First-principles data

## Ag$_{3}$O [P$\bar{3}$1m], r2SCAN-relaxed structure
LAK + Boltzmann transport with a constant mean free path results
remark: the same calculation in r2SCAN missed its lab check; it has a gap, or nearly one, in some functional, so may be no metal
1/(e·abs(mean R$_{H}$)) at 295 K: 0.187 ×10²² cm⁻³
μ$_{Hall}$/ℓ (T = 295 K, MFP ℓ in nm): 2.89 cm²/Vs

## Sc$_{3}$PbC [Pm$\bar{3}$m], r2SCAN-relaxed structure
r²SCAN + Boltzmann transport with a constant mean free path results
remark: this method missed its lab check
1/(e·abs(mean R$_{H}$)) at 295 K: 1.46 ×10²² cm⁻³
μ$_{Hall}$/ℓ (T = 295 K, MFP ℓ in nm): 2.12 cm²/Vs